According to ωB97X-D3(BJ), gaseous V(NtBu)Cl3⁻ (doublet, anion of: (tert-butylimido)trichlorovanadium) has a Hirshfeld atomic charge of V of 0.28 e, a Hirshfeld partial charge of the tert-butylimido (NtBu) ligand of -0.28 e, a Hirshfeld charge on each Cl atom of -0.33 e, a Hirshfeld ρs(V) of 1.05, a Hirshfeld spin population summed over the atoms of the tert-butylimido (NtBu) ligand of -0.16 and a spin population (Hirshfeld) of each chlorine atom of 0.05.